Computed values

When hexagonal Ru₆Ge₂Si (P6̄2m) is calculated with PET-OMat-S (machine-learned potential), the formation enthalpy is -0.09 eV per atom.
We ran HSE06 hybrid DFT on N substituting for C (site 1 of 2) in Ti5C4O (R-3m) (1 in 16) and found that its N(E) within ~0.4 eV of EF is 0.296 states/eV per atom.
We ran rev-vdW-DF2 on monoclinic AuRbSeS₂ (100) (C2/c) (thickness t = 9.1 Å) (remark: doubtful: the cells may differ in a second way, such as a distortion that only some of them made, so their differences needn't come from the stated change) and found that its E_vac − E_VBM is 4.94 eV.
We ran DFT-LDA on the (010) surface of Mg2CdZnS4 (Cm) (9.9 Å film) (remark: doubtful: it includes the strain energy of another functional's geometry) and found that its γ_surf is 0.66 J/m^2.
We ran r2SCAN meta-GGA on a molybdenum-for-cadmium substitution (Mo_Cd) in chalcopyrite CdGeAs₂ (I4̄2d) (1/8 substitution) and found that its unit-cell edge length a is 5.929 angstrom, its unit-cell parameter c is 11.43 angstrom, its mean dopant–neighbour distance over the 4 closest atoms is 2.444 angstrom and its atomic volume change ΔΩ/Ω0 is -0.768 %.
We ran DFT-LDA on orthorhombic Mo₃V (010) (Immm) (thickness t = 8.7 Å) (remark: doubtful: it includes the strain energy of another functional's geometry) and found that its γ_surf is 3.33 J/m^2.
We ran OFR2 on a lithium-for-silver substitution (Li_Ag) in hexagonal Ag₃Sr₇ (P6₃mc) (with 16.7% lithium) and found that its N(E) within ~0.4 eV of EF is 0.958 states/eV per atom.
We ran DFT (PBEsol) on trigonal Sc₂YS₃ (P3̄m1) and found that its elastic constant C33 is 149.2 GPa, its elastic constant C44 is 89.71 GPa, its Poisson's ratio (Hill) is 0.279, its longitudinal sound velocity vl (polycrystalline) is 6.574 km/s, its polycrystalline transverse sound velocity is 3.638 km/s and its θD^el is 459.4 K.
We ran rVV10 on AlB2-type NbB₂ and found that its N(E) within ~0.4 eV of EF is 0.335 states/eV per atom.
When tetragonal In₂ZnRh₂ (100) (P4/mbm) (thickness t = 6.5 Å) is calculated with HSE06 hybrid DFT, the work function Φ is 4.15 eV.
When a gallium-for-iridium substitution (Ga_Ir) in hexagonal IrCaO₃ (P6₃22) (1/6 substitution) is calculated with DFT (PBEsol), the N(E) within ~0.4 eV of EF is 0.466 states/eV per atom.
When a neutral copper monovacancy (V_Cu) in monoclinic CuYSe₂ (P2₁/c) (32-atom cell, chemical potentials of the pure elements) is calculated with HSE06 hybrid DFT (remark: doubtful: it includes the strain energy of another functional's geometry), the E_form is 1.10 eV.
When monoclinic Y₄LaAs₅ (110) (C2/m) (thickness t = 7.8 Å) is calculated with r2SCAN meta-GGA, the conduction band minimum below the vacuum level is 3.46 eV.
We ran r2SCAN+SOC on RuFeCoGa (F-43m) and found that its N(E) within ~0.4 eV of EF is 0.593 states/eV per atom, its max. atomic spin moment ms is 3.024 μB and its largest orbital moment magnitude on any atom is 0.055 μB.
We ran r2SCAN+SOC on V substituting for Ti in MgTiCu4In2 (P4/mmm) (1 in 4) and found that its N(E) within ~0.4 eV of EF is 0.353 states/eV per atom.
When tetragonal Ni₂PtFe₃ (110) (P4/mmm) (thickness t = 3.6 Å) is calculated with DFT-LDA (remark: doubtful: it includes the strain energy of another functional's geometry), the γ_surf is 3.08 J/m^2.